r²SCAN+rVV10 predicts that one CO2 molecule in amorphous SiO2 of ordinary density, built by bond switching (at one cell's bottleneck, in a ring of 7 Si and 7 O atoms, centred 2.04 Å from the nearest atom of the undisturbed glass, closest contact C to O 2.38 Å, at the transition state) (remark: the glass is a bond-switching model) has a guest harm. vib. freq. (highest, glass fixed) of 2410 cm-1, a 2nd highest guest harmonic frequency in the frozen-host approximation of 1350 cm-1, a guest harm. vib. freq. (3rd highest, glass fixed) of 640 cm-1, a 4th highest harmonic frequency from the guest-only partial Hessian of 610 cm-1, a 5th highest harmonic frequency from the guest-only partial Hessian of 270 cm-1 and a 6th highest harmonic frequency from the guest-only partial Hessian of 260 cm-1.